Simulation summary

[r²SCAN+U and HSE06] zirconium vanadium fluoride ZrVF₆ (Fm3̄m): highest LO frequency of the IR-active modes = 652 cm^-1
[r²SCAN+U] post-perovskite NaCoF₃: root-mean-square displacement of fluorine atoms along a at 298 K = 0.100 Å, √⟨u_b²⟩ of F at 298 K = 0.106 Å, 298 K rms displacement ⟨u_c²⟩^(1/2) of fluorine atoms = 0.109 Å
[DFT (r2SCAN)] NaMgBO₃ (C2/c): formation enthalpy = -2.62 eV/atom
[HSE06 + SOC] calcium gallium germanide CaGaGe (P6₃/mmc), free holes: thermoelectric power at 900 K and a carrier density of 1e+18 cm⁻³ = -43 μV K⁻¹, thermoelectric power at 900 K and a carrier density of 1e+19 cm⁻³ = -43 μV K⁻¹, thermoelectric power at 900 K and a carrier density of 1e+20 cm⁻³ = -42 μV K⁻¹, thermoelectric power at 900 K and a carrier density of 1e+21 cm⁻³ = -24 μV K⁻¹
[r²SCAN and r²SCAN+rVV10] LiAlTe2 (I-42d): static k value = 7.6
[r²SCAN + SOC] orthorhombic silicon diphosphide (Pbam), free holes: thermoelectric power at 900 K and a carrier density of 1e+18 cm⁻³ = 690 μV K⁻¹, thermoelectric power at 900 K and a carrier density of 1e+19 cm⁻³ = 498 μV K⁻¹, thermoelectric power at 900 K and a carrier density of 1e+20 cm⁻³ = 303 μV K⁻¹, thermoelectric power at 900 K and a carrier density of 1e+21 cm⁻³ = 126 μV K⁻¹
[DFT (r2SCAN)] gold chromium selenide AuCrSe₄ (P2/m): one-dimensional r.m.s. amplitude of vibration of gold atoms at 298 K = 0.094 Å, one-dimensional r.m.s. amplitude of vibration of chromium atoms at 298 K = 0.085 Å, one-dimensional r.m.s. amplitude of vibration of selenium atoms at 298 K = 0.094 Å
[DFT (r2SCAN)] Th₂PON (P3m1): mean force-constant self-term for Th = 232 N/m, mean force-constant self-term for P = 122 N/m, mean force-constant self-term for O = 128 N/m, mean force-constant self-term for N = 155 N/m
[DFT (r2SCAN)] strontium calcium gallium nitride SrCaGa₂N₂ (P4mm): cell volume per atom = 17.3 Å3/atom
[DFT (r2SCAN)] Al₂AsP (P4̄m2): mean force-constant self-term for Al = 170 N/m, mean force-constant self-term for As = 187 N/m, mean force-constant self-term for P = 188 N/m
[r²SCAN+U] orthorhombic dysprosium chromite, 600 K: lattice thermal conductivity (kL) = 4.4 W/mK, κL (isotopically pure) = 4.5 W/mK, lattice thermal conductivity of a polycrystal with 100 nm grains = 3.2 W/mK, lattice thermal diffusivity = 1.3 mm²/s, ρc_v = 3.52 MJ/(m³ K), anharmonic phonon linewidth as a percentage of phonon frequency (weighted by heat capacity) = 3.1
[r²SCAN+rVV10] mercury tin selenide Hg₂SnSe₄ (I4̄): cv at 298 K = 0.202 kJ/(kg K)